{"compound": "Cl2Sn", "space_group": "P21/m", "method": "PBEsol", "highest Γ-point phonon frequency of the simulation cell [cm⁻¹]": 213.3}
{"compound": "LiCuIn2TeSe3", "space_group": "Cm", "method": "PET-OMat-S (machine-learned potential)", "highest Γ-point phonon frequency of the simulation cell [cm⁻¹]": 336.9, "energy of mixing ΔE_mix (reference states: LiCuIn2Te4 and LiCuIn2Se4, both in space group I-42m) [meV atom⁻¹]": 6.693}